Simulation summary

HSE06 predicts that a (100)-oriented surface of AgAlMg₆ [I4/mmm] (6.7 Å thick) has a calculated energy band gap of 0.00 eV.

PBEsol gives a (11-20)-oriented surface of nickel trifluoride [R-3] (12.0 Å thick) a work function Φ of 8.26 eV.